1. clean TiN(100) surface, reaction [C2H5O]* + Ru(dmbd)(CO)3 → [C2H5O]Ru(dmbd)(CO)2* + CO (Ru(dmbd)(CO)3 = tricarbonyl(2,3-dimethylbutadiene)ruthenium) at a full inhibitor layer of ethanol (bound by EtOH → C2H5O* + ½ H2; 6.7 per nm²), less one molecule per cell,, in-plane cell area 1.78 nm²: optB88-vdW//r²SCAN+rVV10 (remark: not checked against measurements; a higher saddle may lie on the way; an unconfirmed saddle) apparent activation energy relative to the separated reactants 1.89 eV
2. H atom transfer from adsorbed MoO(OH)Br2 to the Si-terminated (112) surface of tetragonal MoSi2, leaving MoO2Br2*: optB88-vdW//rev-vdW-DF2 (remark: this method puts whole depositions too far uphill; the surface itself rearranges) energy change of the surface reaction, each species adsorbed on its own -0.31 eV
3. the aqueous cleavage of the Si-O bond of SiF3-OSi(OH)F2 (a cluster model of SiO2) by water, 3 further explicit waters, in pure water, associative path: ωB97M-V/SMD//B3LYP-D4 (remark: this method missed its lab check; the change with temperature is unreliable) largest free energy barrier at 80 °C measured from the reactants or any preceding minimum 27.9 kJ mol⁻¹, log10 of the per-bond transition state theory rate in s⁻¹ at 80 °C in pure H2O 8.7, largest free energy barrier at 160 °C measured from the reactants or any preceding minimum 43.1 kJ mol⁻¹, log10 of the per-bond transition state theory rate in s⁻¹ at 160 °C in pure H2O 7.8
4. amorphous In-Ga oxide (In:Ga = 1:2), O atom (bonded to 3 Ga; 3.19 Å from the defect) at an O vacancy holding one H (charge -1; as H on metal; the missing O was bonded to 2 In and 2 Ga; nearest metals Ga at 1.9 Å, Ga at 2.4 Å, In at 2.5 Å, In at 2.6 Å and In at 2.7 Å): HSE06 on r²SCAN geometries (remark: such values missed their lab check; a learned potential made the glass; metals trap two of the electrons, and in HSE06 such forms are almost never as stable as charge +1; the sign means little, as η is near 1) ¹⁷O quadrupole coupling constant (C_Q) -4.88 MHz
5. monoclinic ZrO2(-111), hydroxylated (4.5 bridging OH per nm²), reaction Zr(NMe2)4 → Zr(NMe2)3* + NMe2* (Zr(NMe2)4 = tetrakis(dimethylamido)zirconium) at a full inhibitor layer of (dimethylamino)trimethylsilane (bound by SiMe3(NMe2) + H* → SiC3H9* + C2H7N; 3.0 per nm²), 1.33 nm² supercell, gas pressure 10 Pa: transition-state theory on optB88-vdW//r²SCAN+rVV10 (remark: not checked against measurements; a higher saddle may lie on the way; from a constrained structure, not a true saddle; other bonds change too; with estimated vibrations) common logarithm of the net per-site reaction rate in s⁻¹ at 150 °C, competition from other reactions ignored -41.9, common logarithm of the net per-site reaction rate in s⁻¹ at 250 °C, competition from other reactions ignored -35.4, common logarithm of the net per-site reaction rate in s⁻¹ at 350 °C, competition from other reactions ignored -31.1
6. the Σ9 (552)/(-1-12)[1-10] asymmetric tilt grain boundary in fcc Rh: PBEsol + Landauer transport (remark: the same calculation in r2SCAN missed its lab check) ASR (area-specific resistance) 0.420 fΩ m², ⟨R⟩ for electrons impinging from the (552) grain 48.5 %, ⟨R⟩ for electrons impinging from the (-1-12) grain 49.3 %, specific Landauer conductance (per unit area) 1.165 ×10¹⁵ S/m²
7. gaseous iPr-fmd, name: the neutral radical of the N,N'-diisopropylformamidinato ligand: ωB97X-D3(BJ) highest spin population of a single CH3 unit from Hirshfeld analysis 0.04, minimum stockholder (Hirshfeld) spin population summed over the atoms of one CH group -0.08, highest spin population of a single CH unit from Hirshfeld analysis 0.03, lowest Hirshfeld spin population on a single N atom 0.42, highest nitrogen atomic spin population (Hirshfeld) 0.50
8. indium-doped zinc blende Al0.67Sc0.33N, 16.7 at.% on the cation sublattice, stress-free, Al24Sc16In8N48 SQS supercell, one configuration: r²SCAN+rVV10 (remark: not checked against measurements) E − Ewz 93.3 meV per formula unit
9. Al3 N4 Y1 [Cm], Cr dopant on an Y site, alloy with ordered site occupancies: r²SCAN with HSE06 band edges (remark: such peaks were too low in GaN; this method missed its lab check on levels) peak photon energy emitted if hole capture by the 0 charge state is radiative 1.85 eV
10. isolated system of one neutral manganese atom and one neutral zinc atom, lowest-energy electronic solution found, classical scattering integral over the repulsive part of the pair potential, energy as ECM: scalar-relativistic MP2 (remark: not checked against measurements; less sure, as one determinant describes the pair poorly) momentum-transfer cross section at 100 eV 3.47 Å², momentum-transfer cross section at 300 eV 2.08 Å², momentum-transfer cross section at 1000 eV 1.08 Å², momentum-transfer cross section at 3000 eV 0.569 Å²
11. amorphous InGaZnO4, In atom (neighbours O at 2.15, 2.21, 2.22 and 2.25 Å; H at 2.09 Å; nearest metal Zn at 2.97 Å; 1.85 Å from the defect) with the most spin in its sphere at an O vacancy holding one H (charge 0; as H on metal; the missing O was bonded to 1 In, 1 Ga and 1 Zn; nearest metals In at 1.9 Å, Zn at 2.0 Å, Ga at 2.3 Å, In at 2.8 Å and In at 3.5 Å): LAK on r²SCAN geometries (remark: a learned potential made the glass; it may ionize in a larger cell; this form is never the stable one in HSE06) s-like net spin within the atom's PAW radius 0.109 electrons, p-projected spin density integrated over the atomic PAW sphere 0.055 electrons, spin-up minus spin-down d occupation in the atom's PAW sphere 0.004 electrons
12. amorphous In-Ga-Zn oxide (In:Ga:Zn = 1:1:2), O atom (bonded to 1 In, 1 Ga and 2 Zn; 3.93 Å from the defect) at an O vacancy holding one H (charge +1; as H on metal; the missing O was bonded to 1 In, 1 Ga and 2 Zn; nearest metals Zn at 1.6 Å, In at 2.0 Å, Ga at 2.5 Å, Zn at 3.1 Å and Zn at 3.3 Å): HSE06 on r²SCAN geometries (remark: such values missed their lab check; a learned potential made the glass; includes a lasting rearrangement of the glass) ¹⁷O quadrupole coupling constant (C_Q) 2.66 MHz